Computed values

Crystal & Space group & Method & Calculated smallest direct gap [eV] \\
\hline
HfGeO4 & Cmmm & PBE0@PBE & 3.974 \\